Calculated properties

Formula & System & Functional & Remark & Core-level Al 2p3/2 binding energy (from the Fermi level, calibrated to one measured line) [eV] & Core-level Al 2p3/2 binding-energy shift (relative to the substrate's own line) [eV] & Initial-state part of the Al 2p3/2 shift (relative to the substrate's own line) [eV] & Final-state (screening) part of the Al 2p3/2 shift (relative to the substrate's own line) [eV] \\
\hline
bare (111)-oriented aluminum surface & Al atom (in C2H6Al; bonded to 2 C, and to 2 Al of the surface) of the adsorbed product of the step AlHMe2 → AlMe2* + H*, at a coverage of 0.91/nm² & r2SCAN ΔSCF on r2SCAN+rVV10 geometries & its lab check passed, but had no case like this; the product may have lower forms & 72.33 & -0.32 & -0.65 & 0.33 \\